r2SCAN+rVV10 run on chalcopyrite ZnSiAs2 [I-42d] finished: formation energy from the elements = -0.3 eV per atom; vs expt.: formation enthalpy -92.9 kJ/mol
r2SCAN+rVV10 run on Bi1 In1 Sn1(10-12) surface [P63/mmc, hexagonal] finished: vacuum work function = 4.1 eV